Calculations on octafluorocyclobutane adsorbed on bare Ti(0001) (associative (non-dissociative) adsorption at 0.84 nm⁻²) with r²SCAN+rVV10 (remark: the slab's magnetism is unchecked; the slab's magnetism is probably much exaggerated; at best metastable, as a reacted form is lower in r2SCAN+rVV10) yield a minimum non-bonding separation of adsorbate F from surface Ti of 3.23 angstrom.